First-principles data

Task: estimate the r2SCAN ΔSCF on r2SCAN+rVV10 geometries result for an O atom (bonded to H and C; donating an H bond to O) of intact adsorbed acetylacetone (enol) on F-terminated monoclinic HfO2(001) (7.6 bridging F/nm²) (at a coverage of 0.95/nm²) (remark: its lab check passed, but had no case like this; one of several forms of this termination; the surface is metastable, as it has a lower form).
Answer: core-level O 1s binding energy (from the vacuum level of the adsorbate-free surface, calibrated to one measured line) 539.62 eV, core-level O 1s binding-energy shift (relative to the substrate's own line) 3.18 eV, initial-state part of the O 1s shift (relative to the substrate's own line) 1.75 eV and final-state (screening) part of the O 1s shift (relative to the substrate's own line) 1.43 eV

Q: What does HSE06 ΔSCF on r2SCAN+rVV10 geometries give for a surface O atom (bonded to H and Si, and to W of the adsorbate; donating an H bond to O; 0.2 Å below the adsorbate-free surface's top heavy atom) beside intact adsorbed WCl5 on silanol-terminated SiO2 (α-cristobalite, (101) face) with 4.9 single ≡Si–OH sites per nm² (at a coverage of 0.61/nm²) (remark: its lab check passed, but had no case like this)?
A: The core-level O 1s binding energy (from the vacuum level of the adsorbate-free surface, calibrated to one measured line) is 539.20 eV and the core-level O 1s binding-energy shift (relative to the substrate's own line) is 1.25 eV.